DFT results

Calculations on Ag2SnCl6 in P-31m with DFT (PBEsol) yield a density of 4.32 g/cm³.
With vdW-DF3-opt2, we obtain for rhombohedral MgGa2Te4 in R-3m a calculated band gap of 0.0 eV.